Calculated properties

Compound	Space group	Case	Method	Remark	Result
NaHfS2	P63/mmc, hexagonal	He interstitial defect (He_i)	DFT (r2SCAN)	-	single-atom helium binding energy in the host -0.49 eV; V(host + one He atom) − V(host) 4.2 Å^3; Δμ_tot of the cell upon incorporation of a single He atom 0.00 μB
Ti4SiN2	Cmcm, orthorhombic	He interstitial defect (He_i)	DFT (r2SCAN)	-	single-atom helium binding energy in the host -3.52 eV; V(host + one He atom) − V(host) 3.5 Å^3; Δμ_tot of the cell upon incorporation of a single He atom 0.00 μB
M'-yttrium tantalate	P2/c, monoclinic	He interstitial defect (He_i)	DFT (r2SCAN)	-	single-atom helium binding energy in the host -1.03 eV; V(host + one He atom) − V(host) 2.6 Å^3; Δμ_tot of the cell upon incorporation of a single He atom 0.00 μB
Sc2Hf5Ti2N10	C2/m	interstitial He	DFT (r2SCAN)	in a cell of 38 atoms	single-atom helium binding energy in the host -0.89 eV; V(host + one He atom) − V(host) 2.0 Å^3
ramsdellite titanium dioxide	-	He interstitial defect (He_i)	revTPSS	in a cell of 24 atoms	single-atom helium binding energy in the host -0.88 eV; V(host + one He atom) − V(host) 8.0 Å^3
KNaLaTaO5	P4/nmm, tetragonal	He interstitial defect (He_i)	DFT (r2SCAN)	in a cell of 18 atoms	single-atom helium binding energy in the host -0.62 eV; V(host + one He atom) − V(host) 3.4 Å^3